Computed values

Calculations on SrRhSn (P4/nmm) with HSE06 yield a bulk modulus B0 of 53 GPa.